We ran revTPSS on Ti2NbAl9 (P-1) and found that its density of states within about 0.4 eV of the Fermi level is 0.358 states/eV per atom.